Computed values

Calculations on an iron–germanium defect pair (Fe<sub>Ga</sub>–Ge<sub>Ga</sub>) in hexagonal GaN (charge 0, spin 2, about C1 symmetry, nucleus: Ga with 4 N at 1.90 to 2.00 Å, 3.17 Å from the atom with the most spin) with PBEsol on HSE06 geometries (remark: the isotropic part lacks core polarization) yield a Fermi contact term for ⁶⁹Ga of 14.0 MHz and a ⁶⁹Ga anisotropic hyperfine parameter b (A∥ = a + 2b) of 0.64 MHz.